First-principles data

| Formula | Space group | System | Theory | Result |
|---|---|---|---|---|
| BaPt5 | P6/mmm | - | GGA-PBEsol | electrical resistivity at 300 K 18 micro-ohm cm |
| ScZrSnN | P-6m2 | on the lattice of ScTiSnN | HSE | electronic density of states near the Fermi level (within about 0.2 eV) 0.230 states/eV per atom |